DFT results

When Hg₂Zn₄S₃Se₃ (P3m1) (+1% strain applied along the [0001] axis) is calculated with Stillinger-Weber (force field), the softest optical mode frequency at q = 0 (negative if unstable) is 32.11 1/cm.
When TiAg (Pmma) is calculated with SevenNet-l3i5 (machine-learned potential), the softest optical mode frequency at q = 0 (negative if unstable) is 69.35 1/cm.
We ran PET-OMAD-S (machine-learned potential) on TiRu₂ (P-6m2) and found that its softest optical mode frequency at q = 0 (negative if unstable) is -56.26 1/cm.
When Nb₂W₂RuC₅ (P3m1) is calculated with PET-OMat-S (machine-learned potential), the softest optical mode frequency at q = 0 (negative if unstable) is 77.68 1/cm.
We ran r2SCAN meta-GGA on In₂Ga₂N₃Sb (R3m) (at a pressure of 4 GPa) and found that its softest optical mode frequency at q = 0 (negative if unstable) is 27.12 1/cm.
When Pt6GaSb (Fm-3m) is calculated with GGA-PBEsol, the softest optical mode frequency at q = 0 (negative if unstable) is -53.29 1/cm.
We ran PET-OMat-S (machine-learned potential) on AlBAs₂ (P-4m2) and found that its softest optical mode frequency at q = 0 (negative if unstable) is 79.10 1/cm.
When RuIn3 (P42/mnm) (+1.6% uniaxial strain along [110]) is calculated with GGA-PBEsol, the softest optical mode frequency at q = 0 (negative if unstable) is 49.15 1/cm.
We ran HSE06 hybrid DFT on Ni₂AgZn (P4/mmm) (at a pressure of 6 GPa) and found that its softest optical mode frequency at q = 0 (negative if unstable) is 142.2 1/cm.
When calcite-type MgCO₃ (-1.5% strain applied along the [1-100] axis) is calculated with r2SCAN meta-GGA, the softest optical mode frequency at q = 0 (negative if unstable) is 221.6 1/cm, the lattice thermal conductivity (κxx + κyy + κzz)/3 at room temperature is 19.11 W/(m·K), the in-plane (⊥ c) lattice thermal conductivity at room temperature is 19.23 W/(m·K), the lattice thermal conductivity in the c direction at room temperature is 18.88 W/(m·K) and the orientation-averaged phonon thermal conductivity at room temperature for isotopically pure material is 19.60 W/(m·K). Experiment gives unstrained MgCO3 (magnesite, R-3c) a thermal conductivity of 5.83 W/(m K) (polycrystal, 298 K) and a thermal conductivity of 5.84 W/(m K) (293 K).
We ran r2SCAN meta-GGA on CaSnO3 (R-3) (+1% biaxial strain in the (0001) plane) and found that its softest optical mode frequency at q = 0 (negative if unstable) is 156.7 1/cm, its orientationally averaged electronic relative permittivity εr,∞ is 3.610, its orientationally averaged refractive index in the long-wavelength limit is 1.900 and its birefringence (ne − no) is -0.098.
When MgCuIn (F-43m) is calculated with optPBE-vdW, the softest optical mode frequency at q = 0 (negative if unstable) is 144.6 1/cm.